{"formula": "K3YU2O9", "sg": "P-3m1", "xc": "r²SCAN", "mean net atomic charge of K from Bader analysis [e]": 0.86, "mean net atomic charge of Y from Bader analysis [e]": 2.26, "mean net atomic charge of U from Bader analysis [e]": 2.98, "mean net atomic charge of O from Bader analysis [e]": -1.20}
{"formula": "Mg6IrCu5", "sg": "Cmmm", "xc": "r²SCAN", "mean net atomic charge of Mg from Bader analysis [e]": 1.57, "mean net atomic charge of Ir from Bader analysis [e]": -2.69, "mean net atomic charge of Cu from Bader analysis [e]": -1.34}
{"formula": "CaPaBr₆", "sg": "C2/m", "xc": "r2SCAN+rVV10", "mean net atomic charge of Ca from Bader analysis [e]": 1.57, "mean net atomic charge of Pa from Bader analysis [e]": 2.33, "mean net atomic charge of Br from Bader analysis [e]": -0.65}
{"formula": "Ta₂NbAu", "sg": "Cmmm", "xc": "r²SCAN", "mean net atomic charge of Ta from Bader analysis [e]": 0.31, "mean net atomic charge of Nb from Bader analysis [e]": 0.27, "mean net atomic charge of Au from Bader analysis [e]": -0.88}
{"formula": "BaAgPuO5", "sg": "C2/c", "xc": "r2SCAN+U", "mean net atomic charge of Ag from Bader analysis [e]": 0.73, "mean net atomic charge of Ba from Bader analysis [e]": 1.65, "mean net atomic charge of Pu from Bader analysis [e]": 2.73, "mean net atomic charge of O from Bader analysis [e]": -1.02}
{"formula": "PS₂F", "sg": "Pnna", "xc": "r2SCAN+rVV10", "mean net atomic charge of P from Bader analysis [e]": 1.98, "mean net atomic charge of S from Bader analysis [e]": -0.58, "mean net atomic charge of F from Bader analysis [e]": -0.82}
{"formula": "Mn₆Fe₆GeSi₃", "sg": "R-3m", "xc": "r²SCAN", "mean net atomic charge of Mn from Bader analysis [e]": 0.39, "mean net atomic charge of Fe from Bader analysis [e]": -0.24, "mean net atomic charge of Ge from Bader analysis [e]": -0.33, "mean net atomic charge of Si from Bader analysis [e]": -0.18}
{"formula": "NaFe₂(HPO₄)(PO₄)", "sg": "P-1", "xc": "r2SCAN+U", "mean net atomic charge of Na from Bader analysis [e]": 0.91, "mean net atomic charge of Fe from Bader analysis [e]": 1.50, "mean net atomic charge of H from Bader analysis [e]": 0.67, "mean net atomic charge of P from Bader analysis [e]": 3.88, "mean net atomic charge of O from Bader analysis [e]": -1.54}
{"formula": "molybdenum disilicide", "sg": "Pnma", "xc": "r²SCAN", "mean net atomic charge of Mo from Bader analysis [e]": 0.25, "mean net atomic charge of Si from Bader analysis [e]": -0.13}
{"formula": "Pd8Ge2Se", "sg": "C2/m", "xc": "r²SCAN", "mean net atomic charge of Pd from Bader analysis [e]": -0.11, "mean net atomic charge of Ge from Bader analysis [e]": 0.55, "mean net atomic charge of Se from Bader analysis [e]": -0.18}
{"formula": "InTi₅Se₂S₆", "sg": "C2/m", "xc": "r²SCAN", "mean net atomic charge of In from Bader analysis [e]": 0.74, "mean net atomic charge of Ti from Bader analysis [e]": 1.67, "mean net atomic charge of Se from Bader analysis [e]": -0.98, "mean net atomic charge of S from Bader analysis [e]": -1.19}
{"formula": "Y₃Mg₄Ag", "sg": "P4/mmm", "xc": "r²SCAN", "mean net atomic charge of Y from Bader analysis [e]": 0.95, "mean net atomic charge of Mg from Bader analysis [e]": -0.20, "mean net atomic charge of Ag from Bader analysis [e]": -2.05}